Simulation summary

Calculations on WHOF3 adsorbed on W(110) with rev-vdW-DF2 (remark: this method missed its lab check; some starts fell apart, so it may be short-lived) yield a formation energy ΔE$_{f}$ with respect to solid tungsten and gaseous HF, H$_{2}$O and H$_{2}$ of -4.30 eV.
With r2SCAN meta-GGA, we obtain for the hcp Ru(0001) / 6 atomic planes of Ta-terminated anti-CdI2-type Ta2N(0001) / hcp Ru(0001) junction (listed from the bottom up, matched at 9:7:9 surface cells, strained by up to 0.2%, each crystal's close-packed rows turned from the last one's by 19° then 19°) (remark: this method missed its lab check; an idealized interface) a W$_{adh}$ (Ta$_{2}$N/upper Ru) of 5.54 J/m².
Calculations on the gas-phase reaction HfCpEt3 → HfCpEt2 + Et with a collision-limit estimate on CCSD(T)//PBE0-D3(BJ) (remark: not checked against measurements) yield an upper-bound log10 k(p→∞) at 200 °C, with k in s⁻¹ of -14.0, an upper-bound log10 k(p→∞) at 300 °C, with k in s⁻¹ of -8.1 and an upper-bound log10 k(p→∞) at 400 °C, with k in s⁻¹ of -4.0.
With ωB97M-V/C-PCM//B3LYP-D4, we obtain for the aqueous cleavage of the Si-O bond of Si(OH)3-OGa(OH)2(H2O) (a cluster model of a silicate of Ga) by HF2⁻ (3 further explicit waters, etchant at 1 mol/L, an alternative to the lowest path found, associative path) (remark: this method missed its lab check; the metal has fewer neighbors than in many solids, so may react far more easily than its film; the metal may hold too few waters; forms with a further bridge, which can be much lower, were left out) a Gibbs free energy barrier at 25 °C (largest rise from the reactants or any preceding minimum) of 44.8 kJ/mol.
Calculations on Ta-doped 180° (010) domain wall (Ta on the Zr site) in the polar orthorhombic Pca2_1 phase of ZrO$_{2}$ (Pbca-like wall, tetragonal mode reversed, polar layers in registry, charge state +1, defect at (0, 0, 0) in the nonpolar parent cell, one defect per 54 Å² of wall) with HSE06 on r²SCAN+rVV10 geometries (remark: not checked against measurements; uncorrected for its images' field, which can attract the wall) yield a binding energy between defect and domain wall, E$_{b}$ > 0 for attraction of -0.006 eV and an absolute energy difference between the two domains of 0.002 eV.
With PBEsol on r²SCAN+rVV10 geometries, we obtain for a free-standing (001) slab of polar orthorhombic (Pca21) ZrO$_{2}$ with 6 cation layers (c as the polar axis, each termination takes up 3 H$_{2}$O per cell of area 27 Å², terminations named for their as-cleaved polarity) (remark: not checked against measurements; the film left that phase as it relaxed, and what it became depends on the search; some molecules are loosely bound and turn easily; sensitive to the arrangement of H) a vacuum level difference between the polar faces (positive minus negative) of 0.83 eV.
Calculations on the reaction between adsorbed cyclo[C(C(CH)(CH$_{3}$))CHCHC(CH$_{2}$)CHCH] and adsorbed O that yields adsorbed cyclo[C(C(C)(CH$_{3}$))CHCHC(CH$_{2}$)CHCH] and OH on Ru(10$\bar{1}$1) with rev-vdW-DF2 yield a C-H separation at the saddle point for the dissociating bond of 1.34 Å, a d$_{TS}$(H-O), forming bond of 1.32 Å, a magnitude of the imaginary frequency at the transition state in the rigid-slab approximation of 1465 cm-1, a net atomic Bader charges summed over the adsorbate in the transition state of -1.62 e and a ZPE correction to E$_{a}$,fwd of -0.15 eV.
With transition-state theory on optB88-vdW//r²SCAN+rVV10, we obtain for (1,3-cyclohexadiene)(p-cymene)ruthenium adsorbed on NH$_{2}$/NH$_{3}$-terminated AlN(0001), with NH$_{2}$ on 3/4 and NH$_{3}$ on 1/4 of the topmost Al atoms (10 Pa gas pressure, 1.00 nm² cell) (remark: not checked against measurements; crowded by its periodic images; the polar slab has an unscreened field) a log10 of the equilibrium fractional coverage of the molecular (non-dissociated) precursor state at 250 °C, ignoring its reactions of -3.8.
Calculations on an MFM capacitor at 0 V (ferroelectric: tetragonal P4mm BaTiO$_{3}$ (001), both electrodes: Cr (001)) (17 cation planes thick, ending in BaO, bcc Cr strained to fit the film, abrupt single-domain model, polarity named as it started) with RPBE on r²SCAN+rVV10 geometries (remark: not checked against measurements; the film lost most of its polarization as it relaxed; carriers spilled into the film in r2SCAN+rVV10, so barriers and fields reflect a pinned band edge, not the interface; rough, as the potential in the film isn't linear) yield an electric field across the film thickness (negative when opposing the polarisation) of 0.0 MV/cm.
With harmonic transition-state theory on rev-vdW-DF2, we obtain for dissociation of adsorbed SiHCl into SiH* and Cl* on Si-terminated t-WSi$_{2}$(112) (tetragonal) (remark: this method missed its lab check on barriers; a lower minimum than the products' lies just after the saddle) a log₁₀(k_−1/s⁻¹), reverse step, per site with θ = 1 for each reacting adsorbate, T = 300 °C of 7.6.
With r2SCAN meta-GGA, we obtain for tetragonal Cu$_{2}$LaGe$_{2}$ (No. 139) (after r2SCAN structural relaxation) an average carrier speed at the Fermi level of 8.01 ×10⁵ m/s.
Calculations on the reaction Ge-H* + AlMe2(OiPr) → Ge-AlMe(OiPr)* + CH4 (ligand exchange on a hydrogen-ended surface) on H-terminated Ge(100)-(2×1) with one H per dimer atom (1.28 nm² supercell) with transition-state theory on r²SCAN+rVV10 (remark: not checked against measurements) yield a log10[k(100 °C)/s⁻¹], starting from the adsorbed state of 0.4, a log10[k(200 °C)/s⁻¹], starting from the adsorbed state of 3.1, a log10[k(300 °C)/s⁻¹], starting from the adsorbed state of 4.8 and a log10[k(400 °C)/s⁻¹], starting from the adsorbed state of 6.0.
With transition-state theory on HSE06-D3(BJ)//r²SCAN+rVV10, we obtain for the reaction O-H* + MoO2Br2 → O-MoO2Br* + HBr at a full inhibitor layer of acetic acid (bound by AcOH + OH* → C2H3O2* + H2O; 5.4 per nm²) on a-Al$_{2}$O$_{3}$ slab with 7.2 surface OH per nm² (10 Pa gas pressure, 1.11 nm² cell) (remark: not checked against measurements; one patch of a glass that a learned potential made; the reference layer relaxed to a lower form; the slab has a lower form; with estimated vibrations) an Arrhenius activation energy of the reaction from the adsorbed state at 400 °C of 1.84 eV, a log10 of the first-order rate constant for reaction of the adsorbed species, in s⁻¹, at 400 °C of -0.6 and a log10 of the reactive sticking coefficient at 400 °C of -10.7.
Calculations on a C atom (bonded to 3 F and C) of intact adsorbed CF3COOH on adsorbate-free Cu (111) facet (surface coverage 1.14 nm⁻²) with r²SCAN ΔSCF on r²SCAN+rVV10 geometries (remark: not checked against measurements; a charge-transfer final state, so the main line may lie higher) yield a ΔBE(C 1s) vs. C bonded to 3 F and C in CF$_{3}$COOH(g) after adding Φ of the adsorbate-free surface of -1.80 eV and a screening contribution to the C 1s binding energy shift with respect to C bound to 3 F and C in gaseous CF$_{3}$COOH (adsorbate-free surface work function added) of -2.18 eV.
Calculations on the gas-phase reaction Sb(iPr)3 → SbH(iPr)2 + propene with PBE0-D3(BJ) (remark: not checked against measurements) yield a ΔH_298K for the reaction of 101.1 kJ/mol and a reaction entropy at 298 K and 1 bar of 183 J/(mol K).
Calculations on the CN-covered Si-terminated TiSi(210) surface (cell axes b < c < a) (supercell area of 0.97 nm²) with rev-vdW-DF2 (remark: not checked against measurements; at best metastable in rev-vdW-DF2; a forced packing, past saturation) yield a coverage-dependent average formation energy per adsorbate, θ = 13.3 nm⁻², relative to CH$_{4}$, NH$_{3}$ and H$_{2}$ in the gas phase of 3.31 eV.
Calculations on dissociative electron capture by gaseous SnS$_{2}$ to give SnS⁻ and atomic sulfur with CCSD(T)//ωB97X-D3(BJ) (remark: not checked against measurements) yield a thermochemical threshold at 0 K of 1.36 eV.
Calculations on O adlayer on the mixed N/Ti-terminated TiN(100) surface (supercell area of 1.07 nm²) with optB88-vdW//rev-vdW-DF2 (remark: not checked against measurements; the surface itself rearranges; may be far too high, as forms that rebuild the surface were set aside) yield a mean formation energy per adsorbate at 11.2 per nm², against O$_{2}$(g) of -2.08 eV.
Calculations on MeOH adsorbed on amorphous SiO2 with 4.1 F per nm² (coverage 0.69 per nm², intact) with r²SCAN+rVV10 (remark: one small patch, and a learned potential made the glass; the surface is metastable, as it has a lower form) yield a shortest hydrogen bond (O-H···O), adsorbate H to acceptor of 2.13 Å, a largest adsorption-induced change in C-O bond length of 0.005 Å, a largest adsorption-induced change in O-H bond length of 0.003 Å and a largest adsorption-induced change in C-H bond length of -0.002 Å.
Calculations on interstitial tungsten within the layer of free-standing single-layer 2H-WTe$_{2}$ with dielectric-dependent range-separated hybrid r²SCAN yield a thermodynamically stable charge state with the Fermi level at mid-gap of 0.00 e, an upper limit of the stable charge-state range of 1 e and a smallest stable q (signed) of -1 e.
Calculations on a Ga atom (neighbours O at 1.86, 1.92, 1.95, 2.01 and 2.10 Å; nearest metal Ga at 3.01 Å; 4.83 Å from the defect) at an O vacancy holding one H (charge 0; as H on metal; the missing O was bonded to 1 In, 1 Ga and 2 Zn; nearest metals Zn at 1.7 Å, In at 2.1 Å, Ga at 2.3 Å, Zn at 2.4 Å and In at 3.4 Å) in InGaZnO$_{4}$ (amorphous, quench rate = 270 K/ps) with HSE06 on r²SCAN geometries (remark: a learned potential made the glass; it may ionize in a larger cell; this form is never the stable one in HSE06) yield a spin-up minus spin-down s-electron count in the atomic PAW sphere of 0.004 electrons, an α minus β p-electron population in the atom's PAW sphere of 0.002 electrons and an atomic d spin population ρ$_{d}$ within the PAW radius of 0.001 electrons.
With PBE0-D3(BJ)//ωB97X-D3(BJ), we obtain for the gas-phase dissociative electron attachment e⁻ + ZnEt(SH) → Zn(SH)⁻ + C2H5 (remark: not checked against measurements) a thermochemical threshold at 0 K of 1.07 eV.
Calculations on AlF$_{2}$Br → AlF$_{2}$ + Br (gas phase) with PBE0-D3(BJ)//ωB97X-D3(BJ) (remark: not checked against measurements) yield a 0 K bond dissociation energy of 4.17 eV.
With scalar-relativistic CCSD(T), we obtain for an isolated pair of neutral Zr atoms (lowest electronic state found, relative to the separate atoms) (remark: not checked against measurements) an E$_{int}$ at R = 1.6 Å of 9.645 eV, an E$_{int}$ at R = 1.8 Å of 1.207 eV, an E$_{int}$ at R = 2 Å of -1.892 eV and an E$_{int}$ at R = 2.2 Å of -2.763 eV.
Calculations on Co on Ga's site in wurtzite GaN (P63mc) (charge -1, spin 3/2, about C3v symmetry, nucleus: Ga with 4 N at 1.91 to 1.97 Å, 3.17 Å from the atom with the most spin, mean of 3 alike) with DD-PBE0 on HSE06 geometries yield an e²qQ/h for ⁶⁹Ga of -13.1 MHz and a Voronoi spin population of the atom of 0.004 electrons.
With r2SCAN meta-GGA, we obtain for an O atom (bonded to 3 In; 3.37 Å from the defect) at an O vacancy (charge 0; the missing O was bonded to 3 In and 1 Ga; nearest metals Ga at 1.8 Å, In at 2.0 Å, In at 2.4 Å, In at 2.5 Å and Ga at 3.5 Å) in amorphous indium gallium zinc oxide with an atomic ratio of In:Ga:Zn = 2:1:2 (remark: such values missed their lab check; a learned potential made the glass) a nuclear quadrupole coupling constant C_Q of ¹⁷O of 5.76 MHz and an EFG asymmetry parameter η of 0.16.
With rev-vdW-DF2//r²SCAN+rVV10, we obtain for the reaction Zn* + Hacnac(g) → Zn(acnac)* + H* (on O) (acnac = 4-iminopent-2-en-2-olate) at a top Zn atom (originally bonded to 3 O) on pristine wurtzite ZnO(10$\bar{1}$0) (1.34 nm² supercell) (remark: not checked against measurements) a reaction energy of the ligand's uptake of -1.87 eV.
With PBEsol ΔSCF on r²SCAN+rVV10 geometries, we obtain for amorphous Si3N4 with 4.3 NH2 and 4.3 NH per nm² (remark: its lab check passed, but had no case like this; one small patch, and a learned potential made the glass; the surface is metastable, as it has a lower form) a vacuum-referenced Si 2p3/2 XPS binding energy of the interior component at a depth of roughly 5 Å (calibrated to a single measured peak) of 105.11 eV and a vacuum-referenced N 1s XPS binding energy of the interior component at a depth of roughly 5 Å (calibrated to a single measured peak) of 401.17 eV.
Calculations on a single Sb adatom on monolayer h-BN (unreacted with the surface) with r²SCAN+rVV10 (remark: this method missed its lab check) yield an atomic binding energy to the surface, referenced to the atom in vacuum (positive if bound) of 0.17 eV.
Calculations on the O$_\text{i}$-Cl$_\text{C}$ complex in 4H-SiC (4H polytype, charge 0, spin 1/2, on the quasi-cubic site of C, about Cs symmetry, nucleus: Cl with 2 Si at 2.10 to 2.21 Å and 1 O at 2.29 Å, part of the defect, 2.21 Å from the atom with the most spin) with HSE06 hybrid DFT (remark: the isotropic part lacks core polarization; in a test radical the isotropic part was over 25% off the all-electron value) yield a smallest-magnitude principal component of A(³⁵Cl) of 78.1 MHz, an intermediate-magnitude principal value of the ³⁵Cl hyperfine tensor of 78.5 MHz and a largest-magnitude principal value of the ³⁵Cl hyperfine tensor of 80.1 MHz.
With CCSD(T)//PBE0-D3(BJ), we obtain for the gas-phase reaction TeCl(NMe2) → TeCl + NMe2 (remark: not checked against measurements; spin-orbit coupling is treated only roughly) a bond dissociation enthalpy at 298 K of 200.2 kJ/mol.
Calculations on a Zr atom (bonded to 6 O at 2.08 to 2.56 Å; 1.7 Å from the defect's centre; 6.3 Å into the orthorhombic Hf0.5Zr0.5O2 from the interface) at an O vacancy (charge -2; 5.7 Å into the orthorhombic Hf0.5Zr0.5O2 from the interface) in a stack of (100)-oriented orthorhombic Hf$_{0.5}$Zr$_{0.5}$O$_{2}$ on amorphous SiO$_{2}$ with HSE06 hybrid DFT (remark: one small model of the interface; the alloy is an ordered stand-in) yield a ground-state intrinsic atomic orbital charge q$_{IAO}$ of Zr of 1.09 e.